Simulation summary

The etch step (*CH2)SiF(CH3)2 + HF(g) → *CH3 + SiF2(CH3)2(g) (HF breaking the last Si-C back bond) on α-cristobalite SiO2(101) surface with 4.9 single silanols/nm² (1.63 nm² slab model) was studied in HSE06-D3(BJ)//r2SCAN+rVV10, where its calculated gap of the thin slab with its surface states (before the step) equals 7.31 eV, its highest occupied level of the slab (before the step, relative to vacuum) equals -8.32 eV, its lowest unoccupied level of the slab (before the step, relative to vacuum) equals -1.01 eV, its calculated gap of the thin slab with its surface states (at the transition state) equals 7.52 eV, its calculated gap of the thin slab with its surface states (after the step, with any gaseous product gone) equals 7.57 eV and its highest occupied level of the slab (after the step, with any gaseous product gone, relative to vacuum) equals -8.83 eV.